Simulation summary

HfC (space group Fm-3m), interstitial F, F takes a site of C and pushes that atom out, under 1 bar of F2, if no compound forms
functional: r2SCAN+rVV10 on rescaled r2SCAN geometries
remark: not checked against measurements
common logarithm of the equilibrium F-to-host atom ratio in solid solution at 100 °C: -5.0
common logarithm of the equilibrium F-to-host atom ratio in solid solution at 400 °C: -4.1
common logarithm of the equilibrium F-to-host atom ratio in solid solution at 800 °C: -3.7

AlTi2N (space group P63/mmc, #194), F interstitial defect, 1 bar F2 atmosphere, in the absence of compound formation
functional: DFT-r2SCAN
remark: not checked against measurements; beyond the dilute limit, so only a formal value
common logarithm of the equilibrium F-to-host atom ratio in solid solution at 100 °C: 31.3
common logarithm of the equilibrium F-to-host atom ratio in solid solution at 400 °C: 15.3
common logarithm of the equilibrium F-to-host atom ratio in solid solution at 800 °C: 8.0